At the LC-ωPBE-D3(BJ)/SMD//B3LYP-D4 level, the Si(OSiH3)(SiH3)2-H + ClO⁻ reaction in water oxidizing the Si-H bond (cluster model of silicon's native oxide) (reactants plus 3 explicit H2O, etchant conc. 1 M, multistep oxidative route) (remark: this method missed its lab check; no saddle was found, so a constrained structure stands in for it; in ωB97M-V/SMD it lies below a neighboring minimum, so is no barrier from that side) shows a Gibbs energy of the first transition state relative to the separated reactants (Si-O forms, 25 °C) of 28.3 kJ/mol. At the r2SCAN-D4/SMD//B3LYP-D4 level, the aqueous oxidation of the Si-P bond of Si(OH)3-PH2 (a cluster model of phosphorus-doped silicon) by H2O2 (reactants plus 3 explicit H2O, etchant conc. 1 M, multistep oxidative route) (remark: this method missed its lab check; in ωB97M-V/SMD it lies below a neighboring minimum, so is no barrier from that side) shows a Gibbs energy of the first transition state relative to the separated reactants (Si-O forms and H transfer, 25 °C) of 57.5 kJ/mol.